formula, symmetry, method, result
BaMnF6, #148, r2SCAN + SOC, mL(Mn) with spins along the a direction -0.016 Bohr magnetons
film of cubic indium oxide (100) on rhombohedral MgPdF6(01-12), -, r2SCAN+rVV10, work per unit area to separate the interface into two free surfaces 0.86 J/m^2; dipole potential step across the interface -0.92 eV
Y3Ir2Pd, P4/mmm, r2SCAN, principal EFG component Vzz at the Ir site 3.36 ×10²¹ V/m²; Ir-site field-gradient asymmetry parameter 0.00; Ir quadrupolar coupling magnitude 66.4 MHz; position of the highest-frequency peak in the iridium NQR spectrum 33.2 MHz
C10H14CoN8O2, C2/m, r2SCAN+rVV10 shifted to the HSE06 gap, lowest photon energy with direct absorption coefficient α_dir ≥ 10 μm⁻¹ 6.02 eV